First-principles data

compound & symmetry & system & functional & result \\
\hline
tetragonal Zn2SeS & P-42c, #112 & - & r2SCAN+rVV10 & net magnetic moment μ 0.00 μB per atom \\
rhombohedral VPdSe4 & R-3m, #166 & j: 0.32, double counting: fixed, bands: r2scan, kelvin: 600 & r2SCAN+DMFT at 600 K with J = 0.32 eV and a fixed double counting & share of the density of states projected onto magnetic ions at the poorer gap edge in dynamical mean-field theory (0 if there is no gap or a wide band sets it) 0.00 % \\